{"formula": "V4MnRu", "sg": "P4/mmm", "xc": "r²SCAN", "resistivity times mean free path along worst axis [×10⁻¹⁶ Ω m²]": 42.9}
{"formula": "TiNbCP", "sg": "P63mc", "xc": "r²SCAN", "resistivity times mean free path along worst axis [×10⁻¹⁶ Ω m²]": 32.3}
{"formula": "YTiIr2Al", "sg": "I-4m2", "xc": "r²SCAN", "resistivity times mean free path along worst axis [×10⁻¹⁶ Ω m²]": 19.5}
{"formula": "LaYGaSn", "sg": "Amm2", "xc": "r²SCAN", "resistivity times mean free path along worst axis [×10⁻¹⁶ Ω m²]": 165}